Simulation summary

r2SCAN+rVV10 gives a Zn dopant on an In site in TaRu2In intermetallic (space group P4/mmm, No. 123) (1 out of 8) a substitution energy of -0.2 eV.
vdW-DF3-opt2 predicts that a Fe dopant on a Ru site in Ta3Ru intermetallic (space group Pm-3n, No. 223) (1 out of 8) has a density of states within about 0.4 eV of the Fermi level of 0.663 states/eV per atom.
HSE06+D3(BJ) gives a 2D slab of tantalum tungsten molybdenum sulfide Ta2WMo2S10 (space group Cm, No. 8) (2L) a density of states within about 0.2 eV of the Fermi level of 0.237 states/eV per atom.
PBEsol predicts that the (1 1 0) face of PdAgZn2 intermetallic (space group P4/mmm, No. 123) (4.0 Å thick) has a surface energy of 1.3 J/m2.